DFT results

We ran HSE06 on r2SCAN geometries on an In atom (bonded to 5 O; 3.78 Å from the defect) at an O vacancy (charge 0; the missing O was bonded to 2 Ga and 1 Zn; nearest metals Ga at 1.4 Å, Zn at 1.4 Å, Ga at 2.1 Å, Zn at 3.5 Å and Zn at 3.6 Å) in a-InGaZnO₄ (cooling rate 3 K/ps) (remark: such values missed their lab check, which had only other elements; a learned potential made the glass; the sign means little, as η is near 1) and found that its ¹¹⁵In C_Q is -149 MHz.